First-principles data

ordered Cd0.8Zn0.2S [Cmc21] (temperature: 600, bands: hse06, doping: 21) was studied in r²SCAN's bands fitted to HSE06's (with spin-orbit coupling), where its band gap E_g used in the calculation (HSE06 including spin–orbit interaction, overlap counted as negative) equals 2.35 eV.